Simulation summary

KAgO in I4/mmm by r2SCAN → density 4.11 g/cm³, energy above competing phases -58 meV/atom, cohesive energy 3.07 eV/atom; vs lab value: KAgO (tetragonal, I-4): density = 4.04 g/cm³ (X-ray density)
cubic Ir7Mg in Fm-3m by r2SCAN → density 19.95 g/cm³, energy above competing phases -15 meV/atom, cohesive energy 6.60 eV/atom, states at Fermi level 0.73 per eV per atom
CaGa2Al2 in I4/mmm by r2SCAN → density 3.94 g/cm³, energy above competing phases -36 meV/atom, cohesive energy 3.39 eV/atom, states at Fermi level 0.31 per eV per atom
PbSnS2 in P4/mmm by r2SCAN+rVV10 → density 6.41 g/cm³, energy above competing phases 54 meV/atom, cohesive energy 3.72 eV/atom, states at Fermi level 0.01 per eV per atom; vs lab value: PbSnS2 (teallite, Pnma): density = 6.36 g/cm³ (measured specific gravity)